Computed values

harmonic transition-state theory on RPBE//rev-vdW-DF2 gives scission of surface-bound Co(CH$_{2}$CHCH$_{2}$)(CO)$_{2}$ into surface-bound Co(CH$_{2}$CHCH$_{2}$)(CO) and CO on the Co/Si termination of CoSi(100) (remark: the barrier may be too low, as DFT didn't follow the whole path) a log10 of the forward rate coefficient in s⁻¹ at 200 °C of 11.5, a log10 of the forward rate coefficient in s⁻¹ at 300 °C of 11.7, a log10 of the forward rate coefficient in s⁻¹ at 400 °C of 11.9 and a base-10 logarithm of the per-site reverse rate constant in s⁻¹ at 300 °C and unit coverages of 5.2.

DFT (r2SCAN) predicts that an O atom (bonded to 1 Ga and 2 Zn; to 2 Ga and 2 Zn without the defect; 2.97 Å from the defect) at interstitial H (charge +1; as a hydroxyl; nearest metals In at 2.6 Å, Zn at 2.6 Å, In at 2.6 Å, Ga at 2.7 Å and Zn at 2.9 Å) in a-InGaZnO$_{4}$ model prepared by cooling at 3 K/ps (remark: not checked against measurements; a learned potential made the glass; includes a lasting rearrangement of the glass; without the cell's charged background, about 0.2 eV higher per unit of positive charge; with the core hole its sign may differ) has an initial-state O 1s core-level shift (CLS) from the mean O binding energy in the defect-free film of -0.64 eV and an O 1s binding energy shift in the initial-state approximation, relative to the same atom without the defect of -0.79 eV.

r2SCAN+rVV10 predicts that the BN(1L)/Ga$_{2}$Se$_{3}$(1L) stack (polar Ga$_{2}$Se$_{3}$, α-In$_{2}$Se$_{3}$ prototype) (√7×√7 on √3×√3 cells, rotated by 11°, the polar layer strained to fit, the polar layer's dipole away from BN, which lies on its sixfold side) (remark: not checked against measurements) has a valence band maximum relative to the vacuum above (at K in the supercell's folded zone) of -6.063 eV, a VBM weight on layer 1 from the bottom of 3 %, a VBM weight on layer 2 from the bottom of 97 %, a conduction band edge E$_{c}$ at the supercell Γ point with respect to the vacuum above the slab of -4.892 eV, a share of the CBM partial charge density in layer 1 from the bottom of 100 % and a share of the CBM partial charge density in layer 2 from the bottom of 0.00 %.

optB88-vdW//rev-vdW-DF2 predicts that Ti–ligand bond scission in Ti(CH$_{3}$C(CH$_{2}$)CH$_{3}$)Br$_{3}$* giving TiBr$_{3}$* + CH$_{3}$C(CH$_{2}$)CH$_{3}$* over Al-terminated Al$_{3}$Ti(110) (remark: the same calculation in rev-vdW-DF2 missed its lab check) has a transition-state energy relative to the adsorbed reactant of 0.45 eV.

DFT (r2SCAN) gives the P21/c monoclinic phase of Hf$_{0.5}$Zr$_{0.5}$O$_{2}$ with Ge dopants occupying 6.25% of cation sites (fully relaxed, single Hf$_{15}$Zr$_{15}$Ge$_{2}$O$_{64}$ SQS) (remark: not checked against measurements) a computed energy gap (counting any defect levels) of 4.17 eV.

HSE06 on r2SCAN+rVV10 geometries predicts that a (0001) slab in vacuum with 6 cation layers cleaved from bulk wurtzite AlN (space group P6_3mc) (2×2 in-plane cell, positive termination decorated with Cl⁻ and negative termination with H⁺, 3 of each per 33 Å²) (remark: not checked against measurements) has a surface energy σ (mean of both faces, relative to the crystal and free HCl at 0 K) of 0.10 J m-2 and a 0 K formation energy E$_{form}$ relative to wurtzite bulk (P63mc) and HCl(g) of 16.7 meV per cation.

hybrid DFT (HSE06) predicts that substitutional Zn neighboring substitutional Zn in Si (charge +1, spin 1/2, about C2h symmetry, nucleus: Si with 3 Si at 2.34 to 2.36 Å and 1 Zn at 2.37 Å, with the most spin, mean of 2 alike) (remark: probably depends on the cell's size; sensitive to the k-mesh; the isotropic part lacks core polarization) has an isotropic HFCC of ²⁹Si of -31.2 MHz and an A$_{dip}$(²⁹Si) (A∥ = A$_{iso}$ + 2A_dip) of -15.2 MHz.

rev-vdW-DF2//r2SCAN+rVV10 gives the reaction Hf* + 4 Cl* + 4 HI(g) → Hf vacancy + HfI4(g) + 4 HCl(g) at a top Hf atom (originally bonded to 4 O and 3 Cl) on Cl-terminated m-HfO$_{2}$($\bar{1}$11) (9.2 Cl nm⁻²) (A = 1.31 nm² per surface cell) (remark: r2SCAN+rVV10 missed its lab check on which materials etch; includes the strain of a crowded layer; may include a rearrangement of the surface) a ΔE$_{overall}$ per atom removed of 1.38 eV.

r2SCAN+rVV10 predicts that SiH3(NMe2) adsorbed on bare α-MoO3(010) (coverage 0.77 per nm², reacted: its Si on 2 O, rearranged, and in the adsorbate 1 Si-H bond opened and 1 N-H bond formed) (remark: not checked against measurements; electrons probably enter the slab's conduction band, so it's sensitive to the cell and method; other products may be lower) has an adsorption energy of the reacted state relative to the gas-phase molecule (negative if exothermic) of -2.81 eV.

HSE06-D3(BJ) on r2SCAN+rVV10 geometries predicts that a parallel bilayer of ZrS2 on GaSe in AbbA AbC stacking (sites lettered from the bottom, anions in capitals, strained to a common lattice) (remark: not checked against measurements; sensitive to the layer spacing, which this method didn't relax) has an interlayer sliding energy relative to the AbbA BcA registry of 106.96 meV per unit cell.

optB88-vdW on rev-vdW-DF2 geometries predicts that an ordered monolayer of the thiol C8H18S (R-SH → RS* + H*, R = octyl, H* on a surface anion) on bare rutile TiO2(110) (3.49 × 10¹⁴ molecules/cm², 2 per cell) (remark: not checked against measurements; sensitive to the slab's thickness; protons moved, so the layer isn't quite the equation's product) has a reaction energy per molecule relative to the uncoated surface and gas-phase molecules (negative = favorable) of -1.77 eV.

RPBE ΔSCF on r2SCAN+rVV10 geometries gives a surface Si atom (bonded to 4 Ni and Si, and to Cl and Hf of the adsorbate; 0.1 Å below the adsorbate-free surface's top heavy atom) beside intact adsorbed HfCl4 on pristine NiSi(010) in the Pnma setting with b as the smallest lattice parameter (θ = 0.89 nm⁻²) (remark: its lab check passed, but had no case like this; the thin slab distorts; the surface is metastable, as it has a lower form) a Si 2p3/2 binding energy (referenced to the Fermi level, calibrated to one measured line) of 100.27 eV and a XPS chemical shift of Si 2p3/2 from the substrate component of 0.59 eV.

transition-state theory on rev-vdW-DF2//r2SCAN+rVV10 gives the reaction aniline → NHPh* + H* (by N-H scission) on hydroxylated (0001) surface of wurtzite ZnO with 5.6 bridging OH groups per nm² (1.08 nm² surface unit cell, gas-phase pressure of 10 Pa) (remark: this method missed its lab check on sticking probabilities; includes a rearrangement of the surface; the polar slab has an unscreened field; the product can fall back, so it assumes a further step that takes 1 s) a log10 of net reaction events per site per second at 150 °C, disregarding competing reactions of -3.2, a log10 of net reaction events per site per second at 250 °C, disregarding competing reactions of -4.7, a log10 of net reaction events per site per second at 350 °C, disregarding competing reactions of -6.2 and a log10 of net reaction events per site per second at 450 °C, disregarding competing reactions of -7.3.

PBE0-D3(BJ)/SMD//B3LYP-D4 with no outer waters gives the aqueous conversion of [Cu(C4H4O6)(H2O)2]⁻ (roughly seesaw, singlet, ligand bound by 2 alcohol OH, protonated at coordinated alcohol O ×2) to [Cu(C4H4O6)(H2O)]⁻ (T-shaped, singlet, ligand bound by 1 alcohol OH and 1 carboxyl O, protonated at alcohol O and coordinated alcohol O) (balanced by liquid water; ligand, in any protonation state: L-tartrate) (remark: not checked against measurements) a standard Gibbs free energy change at 25 °C of -6.6 kJ mol⁻¹.

hybrid DFT (HSE06) predicts that Co-for-Mo substitution in a freestanding 2H-phase MoS$_{2}$ monolayer (remark: such values missed their lab check) has a (2+/1+) level relative to the valence band maximum of -0.53 eV, a (2+/1+) level's depth below the conduction band minimum of 2.75 eV, an ε(+2/+1) vs. vacuum of -6.91 eV, a (1+/0) level relative to the valence band maximum of 0.28 eV, a (1+/0) level's depth below the conduction band minimum of 1.94 eV and an ε(+1/0) vs. vacuum of -6.10 eV.

detailed balance with unit sticking on rev-vdW-DF2 gives Si2H6 adsorbed on Si-terminated tetragonal MoSi2(112) (remark: this method missed its lab check on binding energies) a log₁₀ of the desorption rate coefficient in s⁻¹ at 200 °C of 11.5, a log₁₀ of the desorption rate coefficient in s⁻¹ at 300 °C of 12.0 and a log₁₀ of the desorption rate coefficient in s⁻¹ at 400 °C of 12.3.